Computed values

## MnFe (space group R3̄m), (112̄0) surface plane, 6.1 Å thick film
MS1 results
remark: doubtful: it includes the strain energy of another functional's geometry
surface formation energy: 2.77 J/m^2

## RbMgAs (space group P4/nmm)
optB88-vdW results
theoretical energy band gap: 1.07 eV

## BaCo2Ge2 (space group I4/mmm), (100) surface, 9.9 Å film
HSE06 hybrid DFT results
theoretical energy band gap: 0.00 eV

## MgRh2Ni (space group I-4m2), (100) surface, 5.6 Å film
vdW-DF results
remark: doubtful
density of states within about 0.2 eV of the Fermi energy: 1.403 states/eV per atom

## ZrCu₂Ga (space group Fm3̄m), (110) surface plane, 4.3 Å thick film
HSE06 hybrid DFT results
theoretical energy band gap: 0.00 eV

## GaB₂P₃ (space group Imm2), (100) surface plane, 8.4 Å thick film
HISS results
theoretical min. direct gap: 1.932 eV

## AgBSe2, neutral Ag-on-Se antisite (3-fold site) in a sheet, 32-atom cell
DFT (PBEsol) results
total spin magnetic moment of the cell: 1 μB
maximum local spin moment: 0.117 μB

## Ba₂SrLu₄O₉ (space group R32)
BEEF-vdW results
remark: doubtful: it includes the strain energy of another functional's geometry
Ba₃Lu₄O₉–Sr₃Lu₄O₉ mixing energy (R32 endmembers as reference): 12.79 meV per atom

## Sc₄C₃ (space group I4̄3d), rhodium replacing scandium (Rh_Sc), 1/16 substitution
HSE06 hybrid DFT results
lattice parameter along the a axis: 7.138 Å
⟨d_NN⟩ (dopant site, 3-fold coordination): 2.273 Å
per-atom volume change ΔV/V_0: -2.780 %

## SrMgPd4Sn2 (space group R-3m), (11-20) surface, 9.0 Å film
HSE12s results
remark: doubtful
density of states within about 0.2 eV of the Fermi energy: 0.366 states/eV per atom

## Ni₅AuCu₂In₄ (space group P3m1)
r2SCAN meta-GGA results
lattice parameter along the a axis: 4.269 Å
c: 11.09 Å

## PbSn₃Te₄ (space group Cmmm), indium replacing tin (In_Sn) (site 1 of 2), 1/12 substitution
r2SCAN+rVV10 results
theoretical energy gap between occupied and unoccupied states: 0.000 eV

## La4GaSn3 (space group Pmm2), Zn substituting for Ga, 1 in 4
r2SCAN meta-GGA results
density of states within about 0.4 eV of the Fermi energy: 0.802 states/eV per atom

## CaRhGa₃ (space group I4mm), aluminum replacing gallium (Al_Ga) (8-fold site), 1/15 substitution
MACE-MPA-0 (machine-learned potential) results
substitution energy: -0.17 eV

## CdMgHg₂S₃Se (space group Pm)
DFT (PBEsol) results
remark: doubtful: the gap is so narrow that the bands may be inverted
directionally averaged hole effective mass (harmonic mean): 0.137 mₑ

## In₂AlN₃ (space group P3̄m1)
r2SCAN+D3(BJ)-ATM results
theoretical min. direct gap: 1.728 eV